Simulation summary

MgZnTe₂ (112̄0) (space group P3m1), film thickness 4.4 Å by HSE06@PBE → ionization potential 6.32 eV
HfSnO4 (space group P-421m), neutral Hf vacancy, 48-atom cell by DFT (PBE) → calculated widest gap near the Fermi level 2.600 eV, calculated gap between filled and empty levels 0.000 eV
GeSi₁₁ (space group Cm), neutral Si vacancy (V_Si) (site 11 of 11), germanium-rich, 36 atoms/cell by SCAN (remark: doubtful: it includes the strain energy of another functional's geometry) → formation energy 3.72 eV
NaBa₃BiO₆ (space group R3̄c) by DFT (LDA) → formation energy -2.41 eV/atom